DFT results

According to MACE-MPA-0 (machine-learned potential), tetragonal Co2VTaSb2 in P-4m2 has an enthalpy of formation of -0.2 eV/atom. At the DFT-r2SCAN level, Cs4BeAs2 in R-3m shows an enthalpy of formation of -0.6 eV/atom. According to DFT-HSE06, trigonal In5AlP6 in P-31m has an enthalpy of formation of 0.0 eV/atom. According to r2SCAN+SOC, tetragonal Sn2YCa in P4/mmm has an enthalpy of formation of -0.7 eV/atom. At the MS-PBEl level, tetragonal GaKSe2 in I-42d shows an enthalpy of formation of -0.9 eV/atom. At the AM05 level, orthorhombic Ga3NiLa4 in Pmm2 (remark: doubtful: it includes the strain energy of another functional's geometry) shows an enthalpy of formation of -0.5 eV/atom. At the BEEF-vdW level, tetragonal Zn2RuY2 in I4/mmm shows an enthalpy of formation of -0.3 eV/atom. According to r2SCAN-L, BaAu2BAs in I4mm has an enthalpy of formation of -0.3 eV/atom. At the DFT-r2SCAN level, MgZr2Sn in I4/mmm shows an enthalpy of formation of -0.4 eV/atom. At the mBEEF level, C2I4S2 in P21/c (remark: doubtful: it includes the strain energy of another functional's geometry) shows an enthalpy of formation of 0.4 eV/atom. At the RPA@r2SCAN level, monoclinic aluminium monoselenide (AlSe) in C2/m shows an enthalpy of formation of -0.9 eV/atom. At the DFT-PBEsol level, orthorhombic PInO3 in Cmc21 shows an enthalpy of formation of -1.8 eV/atom. At the DFT-r2SCAN level, InBiTa2O8 in P-1 shows an enthalpy of formation of -2.5 eV/atom. According to DFT (LDA), trigonal LuY3O6 in P3m1 (remark: doubtful: it includes the strain energy of another functional's geometry) has an enthalpy of formation of -3.9 eV/atom. According to DFT-HSE06, tetragonal Rh3Zr2Y in P4/mmm (remark: doubtful: it includes the strain energy of another functional's geometry) has an enthalpy of formation of -1.0 eV/atom. According to DFT-PBEsol, monoclinic Sr3Ra3SO5 in Cm has an enthalpy of formation of -2.4 eV/atom. According to DFT-r2SCAN, MgZn3S2Se2 in R3m has an enthalpy of formation of -1.1 eV/atom. According to vdW-DF-C09, rhombohedral TlRbTe in R3m has an enthalpy of formation of -0.7 eV/atom. At the PET-OMat-S (machine-learned potential) level, HgSnS2 in P4/mmm (remark: doubtful: it includes the strain energy of another functional's geometry) shows an enthalpy of formation of -0.2 eV/atom. According to DFT-HSE06, cubic AuRb4Cl3 in Pm-3m has an enthalpy of formation of -1.6 eV/atom. According to r2SCAN+D4, LiBeAs in P63mc has an enthalpy of formation of -0.6 eV/atom. According to DFT-r2SCAN, orthorhombic Nb2ZrCaB8 in Immm has an enthalpy of formation of -0.8 eV/atom. According to DFT-PBEsol, orthorhombic HfMgGeO5 in Cmc21 has an enthalpy of formation of -2.6 eV/atom. According to DFT-PBEsol, BaCa3Te4 in P4/mmm has an enthalpy of formation of -1.6 eV/atom.